CoNi3Si4 in Pm, no. 6, (10-1) facet, without spin polarization
functional: DFT (PBEsol)
E_surf: 2.3 J m-2

V3Rh2 in I4/mmm, no. 139
functional: r2SCAN meta-GGA
bulk modulus: 211 GPa

Cu6Ge in R-3, no. 148
functional: r2SCAN meta-GGA
mean atomic volume: 12 A^3/atom

PtZn4 in I4/m
functional: r2SCAN meta-GGA
formation energy: -0.3 eV atom⁻¹

HfTi5N5 in C2/m, no. 12, dilute In impurity
functional: r2SCAN meta-GGA
In solution enthalpy: 3.92 eV
solution energy of In at the solubility limit: 4.22 eV
ΔV_rel(In): 5.4 Å^3

BeNi7C32O32 in R3
functional: GW (G0W0 from r2SCAN)
calculated bandgap: 3.8 eV

SbAsSe3 in Pnma
functional: HSE06+D3
calculated direct band gap: 0.91 eV
calculated SOC-corrected band gap: 0.82 eV
density: 5.97 g/cm^3
E_hull (compound itself excluded from the hull): 10 meV/atom

ZnIn2SnAs4 in I-42m, no. 121, carbon interstitial defect
functional: the study of a defect (r2SCAN+rVV10, against HSE06's band edges)
energy of formation of the defect with the Fermi energy at the gap centre, in the growth limit that favours it: 4.40 eV
midgap interstitial formation energy E_form relative to the elemental phase: 4.40 eV

Ca2Pd3Cu in R-3m, no. 166, (0001) facet
functional: r2SCAN meta-GGA
work function φ: 2.8 eV

CaIrCu in Imma, no. 74
functional: r2SCAN meta-GGA
formation energy: -0.4 eV atom⁻¹

Zn16Si16Sb31P in C2, (310) surface
functional: r2SCAN meta-GGA
remark: may be polar
E_surf: 0.7 J m-2

Ag2Al2Te3S in C2, no. 5, (110) facet
functional: r2SCAN+rVV10
E_surf: 0.5 J m-2

Sr2Pd6Ge in C2/m, no. 12, oxygen interstitial defect
functional: r2SCAN meta-GGA
O–host binding energy for a single guest atom: 1.52 eV
ΔV_rel(O_i): 10.0 Å^3
change in total cell magnetisation on addition of one oxygen atom: 0.00 Bohr magnetons

HgCd2Se2S in Cmc21, no. 36, wavelength: 589
functional: HSE06 with independent particles, at long wavelengths
independent-particle refractive index n(λ → ∞) from the HSE06 band structure: 2.48
long-wavelength birefringence in the independent-particle approximation with HSE06 bands: 0.016

BiSb3Se6 in P21/m, no. 11
functional: r2SCAN meta-GGA
density: 5.87 g/cm^3
E_hull (compound itself excluded from the hull): 22 meV/atom
cohesive energy of the solid: 2.81 eV atom⁻¹

1T-HfTe2
functional: r2SCAN+D4
isolated-layer ionization energy IE (work function if metallic): 4.81 eV
vacuum level difference across the freestanding monolayer: 0.00 eV
calculated band gap increase from bulk to freestanding monolayer: 0.00 eV
2D magnetization M2D of a freestanding layer: 0 μB per nm²
exfoliation energy (E_exf): 15.0 meV/Å^2

claudetite II (As2O3)
functional: r2SCAN+U
calculated bandgap: 4.3 eV
measured: band gap 4.0 eV (monoclinic)

Ba3Al2N4 in Pnna, no. 52
functional: HSE06 with spin-orbit coupling
difference between the direct and fundamental band gaps (HSE06+SOC): 0.09 eV
SOC-induced band gap narrowing (HSE06): 0.00 eV

Ca2TaMoO6 in P21/c, no. 14, (100) facet
functional: r2SCAN meta-GGA
E_surf: 1.5 J m-2

MgV2Ru3 in P-3m1
functional: r2SCAN meta-GGA
shear modulus G: 117 GPa
Young's modulus (Y): 301 GPa

cubic spinel CdV2O4
functional: r2SCAN meta-GGA
net magnetization: 0.0 Bohr magnetons per atom

NiOsSb4 in P21, no. 4
functional: r2SCAN meta-GGA
net magnetization: 0.0 Bohr magnetons per atom

Ca3CuAg in P21/m, no. 11, (100) facet
functional: r2SCAN+rVV10
work function φ: 3.0 eV

FeSi8As7S8 in P1, no. 1
functional: HSE06 hybrid DFT
calculated bandgap: 0.9 eV